Computed values

compound & functional & remark & reaction enthalpy ΔH$_{r}$ (298 K) [kJ mol⁻¹] \\
\hline
gas-phase ligand exchange SnCl2 + SiH3N(CH3)2 → Sn(N(CH3)2)Cl + SiH3Cl & PBE0-D3(BJ)//ωB97X-D3(BJ) & not checked against measurements & 30.8 \\